DFT results

With GGA-PBE, we obtain for intermetallic Co10NiCu (space group P3m1, #156) a formation energy of 0.0 eV/atom. With r2SCAN+rVV10, we obtain for GST124 (space group R3m, #160) (remark: doubtful: it includes the strain energy of another functional's geometry) a formation energy of -0.1 eV/atom. Experimentally, GeSb2Te4 (layered tetradymite-like, R-3m) has a formation enthalpy of -79.14 kJ/mol, or -0.1172 eV/atom (298 K, silver-saturated, extrapolated from 455-505 K, EMF of galvanic cells). With GGA-PBEsol, we obtain for zirconium carbide (space group P63/mmc, #194) (initial structure: NiAs type) a formation energy of -0.4 eV/atom. In the lab, ZrC (NaCl type, Fm-3m) shows a formation enthalpy of -44 kcal/mol (298 K). Calculations on PtPdTe4 (space group P21/c) with PET-MAD-S 1.6 (machine-learned potential) (remark: doubtful: it includes the strain energy of another functional's geometry) yield a formation energy of -0.3 eV/atom. With GGA-PBE, we obtain for titanium niobium carbide (TiNbC2) (space group Imma, #74) (remark: doubtful: it includes the strain energy of another functional's geometry) a formation energy of -0.8 eV/atom. Calculations on gallium tantalate (space group Pmc21, #26) with GGA-PBE yield a formation energy of -2.3 eV/atom. With PBE+U, we obtain for rubidium indium nickel fluoride (RbInNi2F10) (space group Pmma, #51) a formation energy of -2.3 eV/atom. Calculations on molybdenum iron sulfide (Mo4FeS8) (space group F-43m, #216) with PET-OMat-S (machine-learned potential) yield a formation energy of -0.7 eV/atom. With SevenNet-l3i5 (machine-learned potential), we obtain for Hf5CN4 (space group R-3m, #166) a formation energy of -1.7 eV/atom. Calculations on SnSiO4 (space group P21, #4) with SevenNet-l3i5+D3(BJ) (machine-learned potential) yield a formation energy of -2.1 eV/atom. Calculations on ZrTaF6 (space group Fm-3m) with r²SCAN yield a formation energy of -3.1 eV/atom. With r2SCAN+D3(BJ), we obtain for zirconium niobium carbide (Zr2NbC3) (space group P-3m1, #164) a formation energy of -1.0 eV/atom. With PW91, we obtain for MgSnH3 (space group Cmcm) (remark: doubtful: it includes the strain energy of another functional's geometry) a formation energy of 0.3 eV/atom. With DFT-LDA, we obtain for Ge2Sb2O5 (space group P-3m1) (remark: doubtful: it includes the strain energy of another functional's geometry) a formation energy of -1.0 eV/atom. With r²SCAN, we obtain for InGa2Al2As5 (space group Cm) a formation energy of -0.5 eV/atom. With GGA-PBEsol, we obtain for strontium titanium tin oxide (Sr2TiSnO6) (space group I4/m, #87) (remark: doubtful: it includes the strain energy of another functional's geometry) a formation energy of -2.8 eV/atom.